Computed values

1. gas-phase oxidative addition Rh(hfac)(CO) + N2H4 → Rh(hfac)(NH2)2(CO), hfac: hexafluoroacetylacetonate: ωB97X-D3(BJ) product-state d_N–N of the scissile bond after cleavage 3.19 Å, Mayer BO of the ruptured N-N bond at the product geometry 0.08, equilibrium Rh-N distance of the shorter new bond in the product 1.91 Å, product-state Mayer bond order of the shorter Rh-N bond formed 1.17, product Rh-N bond length, longer new bond 1.97 Å, product-state Mayer bond order of the longer Rh-N bond formed 1.13